When HfO4S2Sr2Zr (space group I4/m) is calculated with MACE-MPA-0 (machine-learned potential) (remark: doubtful: the cell and its end members may not have kept one structure), the mixing energy relative to Sr2HfZrO6 and Sr2HfZrS6 in the I4/m structure is 84.44 meV/atom.
We ran BLYP on HfOS5Sr2Zr (space group Cm) (remark: doubtful: it includes the strain energy of another functional's geometry) and found that its mixing energy relative to Sr2HfZrO6 and Sr2HfZrS6 in the I4/m structure is 34.26 meV/atom.